Crystal  Symmetry  Case  Theory  Calculated smallest direct gap [eV]  measured
SnCdO2  P4mm  at 4.5 GPa  PBE+D3(BJ)  1.005  -
AlBN2  P3m1  -  HSE06@PBE  6.150  -
TiGeO4  Pnc2  -  HSE03  3.949  -
SnS (tin(II) sulfide)  -  sheet, -0.75% biaxial strain in its plane  HSE03  1.800  -
Sr3HfTi2O9  P4/mmm  +2% biaxial strain in the (001) plane  HSEsol  3.455  -
Ag5Ti2F13  C2/m  -  GGA-PBEsol  1.771  -
WS2  P63/mmc  -1% biaxial strain in the (0001) plane  PBE+D3(BJ)  1.975  unstrained WS2 (P63/mmc): smallest direct gap = 1.98 eV (300 K, A exciton transition energy, exciton binding not added)
W3MoSe8  Pmm2  +2% biaxial strain in the (010) plane  HSEsol  1.634  -
InAlN2  P3m1  -0.75% biaxial strain in the (0001) plane  GW (G0W0 from PBE)  2.003  Al0.5In0.5N (alloy, wurtzite, P63mc): optical gap = 2.56 eV (film, sputtered on sapphire, degenerate n-type 10^20-10^21 cm-3, Burstein-Moss shifted)
MgCd2S2Se  P3m1  -  HSE06@PBE  1.907  -
WMoO6  Imma  -  HSE06@PBE  1.838  -
TiPtSi  F-43m  -  GW (G0W0 from PBEsol)  2.356  -
GeSi2N4  Pm  -  HSE06@PBE  5.170  -
zinc-blende indium(III) phosphide  -  -  SCAN  0.754  band gap = 1.35 eV (sphalerite, at Γ)
As2Te3 (arsenic(III) telluride)  -  sheet, +1.2% biaxial strain in its plane  HSE06@PBE  1.063  -
LiI (lithium iodide)  Fm-3m  -  GGA-PBE  4.248  band gap = 5.9 eV